harmonic transition-state theory on RPBE//rev-vdW-DF2 run on cyclo[C(CHCH₂)CHCHCHCHCH]_ad + O_ad → cyclo[C(CHCH)CHCHCHCHCH]_ad + OH_ad on the (321) surface of Mo finished: log10 k_fwd (s⁻¹ per site, unit coverages) at 200 °C = -2.8, log10 k_fwd (s⁻¹ per site, unit coverages) at 300 °C = 0.0, log10 k_fwd (s⁻¹ per site, unit coverages) at 400 °C = 2.0, log10(k_rev/s⁻¹) at 300 °C, per site at unit coverages = 3.5